| crystal | space group | case | method | remark | result |
|---|---|---|---|---|---|
| MnI2 | C2/m, monoclinic | [010] axis strained uniaxially by -0.8% | rev-vdW-DF2 | - | net spin moment 0.00 μB per atom |
| PtPdVSi | Pmc21, orthorhombic | - | WC | - | net spin moment 0.30 μB per atom |
| Zn2SeTe | P3m1, trigonal | - | LDA (VWN) | - | m_h* (harmonic average over directions) 0.175 m0 |
| InGa | Pm-3m, cubic | - | MACE-MPA-0 (machine-learned potential) | without LO-TO splitting | highest optical phonon frequency at Γ 100 cm^-1 |